Calculated properties

Q: What does LDA (VWN) give for AlB2 (space group #191)?
A: The density of states N(E) averaged over approximately EF ± 0.2 eV is 0.124 states/eV per atom.